Calculated properties

According to r2SCAN+rVV10, one N2 molecule in amorphous SiO2 of ordinary density, built by bond switching (at one cell's bottleneck, in a ring of 7 Si and 7 O atoms, centred 2.38 Å from the nearest atom of the undisturbed glass, closest contact N to O 2.55 Å, at the transition state) (remark: the glass is a bond-switching model) has a net Bader charge on the molecule of -0.01 e, a molecular bond length d of 1.111 Å, a largest single-atom displacement of the glass network of 0.18 Å and a deformation energy of the glass of 0.15 eV.